trigonal CrTiAs2 (space group P-3m1) | r²SCAN | ρ: 6.067 g/cm³ | average nearest-neighbor distance: 2.558 Å | a: 3.627 Å | unit cell dimension c: 5.998 Å | ⟨dNN⟩ (Ti site, 8-fold coordination): 2.708 Å
tetragonal NaBaNb2O6 (space group P4/mmm) | SevenNet-0 (machine-learned potential) | formation energy per atom: -2.63 eV/atom